First-principles data

At the DFT-r2SCAN level, SrY2S3 (P-3m1) (P-3m1 order with 33% unlike pairs) shows an average volume per atom of 22.9 Å³/atom.

At the DFT-HSE06 level, In2SnSTe2 (P3m1) (remark: doubtful: it relaxed to a cell whose proportions differ from the given one's by over 8%) shows an electronic density of states near the Fermi level (within about 0.2 eV) of 0.051 states/eV per atom.